Computed values

gas-phase reaction Al(N(CH3)2)2Br → AlH(N(CH3)2)Br + CH3NCH2
functional: transition-state theory on ωB97M-V//PBE0-D3(BJ) with Lindemann falloff
remark: this method missed its lab check on main-group rates
log10 k(T, p) in s⁻¹ for T = 300 °C, p = 100 Pa, bath gas N₂: -2.5

the gas-phase reaction AlH(CH3)Cl → AlCl + CH4
functional: transition-state theory on ωB97M-V//PBE0-D3(BJ) with Lindemann falloff
remark: this method missed its lab check on main-group rates; the program warned about an electronic state
log10 k(T, p) in s⁻¹ for T = 300 °C, p = 100 Pa, bath gas N₂: -17.8

amorphous Y2Si2O7, reaction Si-O + H2O → Si-OH + H-O of one molecule with one Si-O bond, at one 1.7 Å bond picked for a low product, with the attacked Si bonded to 4 O, and the leaving O to 2 Si and 1 Y at angles of 128° and 139° to the bond
functional: transition-state theory on r2SCAN+rVV10
remark: not checked against measurements; a learned potential made the glass; other bonds change too; the search is unsure in glasses with a metal; the highest of 3 saddles; the H passes by way of another atom; includes the molecule's move from another atom, where it may react more easily; rough, as the saddle's unstable mode wasn't resolved; no tunnelling or back reaction
log10 of the first-order rate constant in s⁻¹ at 400 °C for a molecule adjacent to the bond: 1.4
log10 of the first-order rate constant in s⁻¹ at 900 °C for a molecule adjacent to the bond: 6.0

gas-phase reaction Al(CH3CH(CH2)CH3)2(MeCp) → AlH(CH3CH(CH2)CH3)(MeCp) + CH3C(CH2)CH3
functional: transition-state theory on CCSD(T)//PBE0-D3(BJ) with Lindemann falloff
remark: the same calculation in ωB97M-V missed its lab check on main-group rates
log10 k(T, p) in s⁻¹ for T = 300 °C, p = 100 Pa, bath gas N₂: -0.2

the gas-phase reaction SiI3N(C(CH3)(NCH(CH3)2))(CH(CH3)2) → CH3CH(CH3)NC(CH3)NC(CH3)CH3 + SiHI3
functional: transition-state theory on ωB97M(2)//PBE0-D3(BJ) with Lindemann falloff
remark: the same calculation in ωB97M-V missed its lab check on main-group rates
log10 k(T, p) in s⁻¹ for T = 300 °C, p = 100 Pa, bath gas N₂: -6.5

amorphous hydrogenated silicon-rich nitride (SiN:H) with 13 atomic percent hydrogen (simulation cell Si₅₂N₅₆H₁₆), reaction Si-N + H2 → Si-H + H-N of one molecule with one Si-N bond, at one 1.79 Å bond picked for a low product, with the attacked Si bonded to 3 N and 1 Si, and the leaving N to 3 Si at angles of 111° and 128° to the bond
functional: transition-state theory on r2SCAN+rVV10
remark: not checked against measurements; the glass is a bond-switching model; may be several orders of magnitude too high; no tunnelling or back reaction
log10 of the first-order rate constant in s⁻¹ at 25 °C for a molecule adjacent to the bond: -15.7
base-10 logarithm of the per-bond reaction rate in s⁻¹ under equilibrium with the gas phase (p = 1 bar, T = 25 °C): -25.4

the gas-phase reaction Al(CH3CH(CH2)CH3)2(CH3O) → Al(CH3CH(CH2)CH3)(CH3O)(CH3) + CH3CHCH2
functional: transition-state theory on ωB97M-V//PBE0-D3(BJ) with Lindemann falloff
remark: this method missed its lab check on main-group rates
log10 k(T, p) in s⁻¹ for T = 300 °C, p = 100 Pa, bath gas N₂: -1.9

a-SiC:H with 42 at.% H (modeled as Si₄₀C₄₄H₆₀), reaction Si-Si + HF → Si-F + H-Si of one molecule with one Si-Si bond, single representative site, bond length 2.21 Å, nearest neighbors 1 H, 2 C and 1 Si for the attacked Si and 3 C and 1 Si for the leaving Si, whose other bonds lie at 88°, 100° and 115° to the breaking bond
functional: transition-state theory on r2SCAN+rVV10
remark: not checked against measurements; the glass is a bond-switching model; other bonds change too; may be several orders of magnitude too high; the attacked bond doesn't fully break; no tunnelling or back reaction
log10 of the first-order rate constant in s⁻¹ at 25 °C for a molecule adjacent to the bond: -19.7
base-10 logarithm of the per-bond reaction rate in s⁻¹ under equilibrium with the gas phase (p = 1 bar, T = 25 °C): -20.1